r2SCAN meta-GGA gives Pt2Mo-type MoNi2 (Immm) ((001)-plane biaxial strain: -4.5%) a V/N of 11 Å^3/atom.